According to PBEsol, a free-standing 2D crystal of LuNbSe₄ (+1.5% uniaxial strain in its plane, at right angles to a shortest lattice vector, other dimensions held) has a calculated E_gap of 0.00 eV.
According to PBE0@PBE, a free-standing 2D crystal of Mo₂S₃Se has a calculated E_gap of 2.89 eV.
According to HSE06@PBE, Na₃LiNb₄O₁₂ (C2) (+1.5% biaxial strain in the (001) plane) has a calculated E_gap of 5.64 eV.
According to HSE03, Pb₃S₂Se (C2/m) has a calculated E_gap of 0.80 eV.